At the r²SCAN+D4 level, CsGdZnTe$_{3}$ in Cmcm, orthorhombic shows a formation energy of -1.3 eV per atom.
At the MACE-MPA-0 (a learned potential that was trained on PBE), at its own relaxed structure and not DFT's level, YNiAl in P-62m, hexagonal shows a formation energy of -0.6 eV per atom.